Computed values

monoclinic hafnium dioxide, Ca dopant on a Hf site paired with a H interstitial (Ca_Hf–H_i), charge 0, spin 1/2, about C1 symmetry, nucleus: O with 3 Hf at 2.10 to 2.15 Å and 1 O at 2.31 Å, 2.31 Å from the atom with the most spin; r2SCAN on HSE06 geometries (remark: this charge is never the stable one; in a test radical the isotropic part was over 25% off the all-electron value); isotropic hyperfine interaction with the oxygen-17 nucleus -66.0 MHz; ¹⁷O dipolar hyperfine coupling T (A∥ = a_iso + 2T) -54.1 MHz